B2GP-PLYP-D3(BJ)//ωB97X-D3(BJ) run on gas-phase dissociative electron attachment e⁻ + SiEtCl2 → SiCl2 + C2H5⁻ (remark: not checked against measurements) finished: minimum energy thermochemically required for the reaction at 0 K = 2.25 eV